r2SCAN meta-GGA predicts that tetragonal MgZr<sub>2</sub>As<sub>2</sub> (P4/mbm) has a formation energy of -0.96 eV/atom.
r2SCAN meta-GGA predicts that Rh2ZnGa (P4/mmm) has a nearest neighbours (Rh–Ga) of 2.59 Å and a nearest neighbours (Rh–Zn) of 2.59 Å.
r2SCAN meta-GGA predicts that monoclinic Ce<sub>3</sub>N<sub>2</sub>Te<sub>2</sub> (C2/m) has a magnetic moment of 0.29 μB/atom.
r2SCAN+rVV10 predicts that monoclinic Tl<sub>12</sub>PoS<sub>5</sub> (C2/m) has a formation energy of -0.36 eV/atom.
r2SCAN meta-GGA predicts that Ca2Al2SiO7 (P-421m) has a nearest neighbours (Si–O) of 1.63 Å, a nearest neighbours (Al–O) of 1.71 Å and a nearest neighbours (Ca–O) of 2.39 Å.
r2SCAN meta-GGA predicts that cubic ZrNi<sub>4</sub>Al (F-43m) has an interband ε2 (3 eV) of 17 and an interband ε2 (5 eV) of 9.5.
r2SCAN+rVV10 predicts that monoclinic NbTe<sub>3</sub> (P2<sub>1</sub>/m) has a mean Bader charge (Nb) of 1.27 e and a mean Bader charge (Te) of -0.42 e.
r2SCAN meta-GGA predicts that MgInGaO4 (Imma) has a nearest neighbours (Ga–O) of 1.88 Å, a nearest neighbours (Mg–O) of 2.09 Å and a nearest neighbours (In–O) of 2.15 Å.
r2SCAN+U+rVV10 gives monoclinic Al<sub>2</sub>VBr<sub>8</sub> (C2/m) a hole mass (along b) of 26 m_e.
r2SCAN meta-GGA predicts that monoclinic Pd<sub>4</sub>Ag<sub>3</sub>Zn<sub>2</sub> (C2/m) has a plasma frequency of 6.23 eV, a rms Fermi velocity of 8.81 ×10⁵ m/s, a resistivity times mean free path of 12.1 ×10⁻¹⁶ Ω m², a lowest plasma frequency of 5.39 eV, a highest plasma frequency of 7.13 eV and a resistivity times mean free path along best axis of 9.83 ×10⁻¹⁶ Ω m².
r2SCAN meta-GGA predicts that orthorhombic SrZnSi<sub>2</sub> (Cmcm) has a mean Bader charge (Sr) of 1.36 e, a mean Bader charge (Zn) of -0.07 e and a mean Bader charge (Si) of -0.64 e.
r2SCAN meta-GGA gives monoclinic La<sub>3</sub>Ni<sub>7</sub>Ga<sub>4</sub> (C2/m) a states at the Fermi level per eV per atom of its element (La 5d) of 0.43, a states at the Fermi level per eV per atom of its element (La 4f) of 0.075, a states at the Fermi level per eV per atom of its element (Ni 3d) of 0.47, a states at the Fermi level per eV per atom of its element (Ga 4s) of 0.037 and a states at the Fermi level per eV per atom of its element (Ga 4p) of 0.43.
r2SCAN meta-GGA predicts that rhombohedral Lu<sub>6</sub>UO<sub>12</sub> has a r2SCAN gap without the coupling of 1.85 eV.
r2SCAN meta-GGA predicts that NbNiIr2 (P4/mmm) has a resistivity times mean free path along worst axis of 19.9 ×10⁻¹⁶ Ω m² and a spin polarisation of current of -33 %.
r2SCAN+rVV10 predicts that tetragonal RbMg<sub>4</sub>Sb<sub>3</sub> (P4/mmm) has a calculated least direct gap of 1.38 eV and a calculated band gap with spin-orbit coupling of 0.99 eV.
r2SCAN meta-GGA predicts that rhombohedral Mg<sub>2</sub>ZnMoO<sub>6</sub> (R3) has a hole mass (in the ab plane) of 1.3 m_e and a hole mass (along c) of 17 m_e.